Computed values

Calculations on Be4SiC3N8 [C2] with PET-OMAD-S+D3(BJ) (machine-learned potential) yield a shear sound speed (polycrystalline) of 8.477 km/s and a Debye temperature from elastic constants of 1484 K.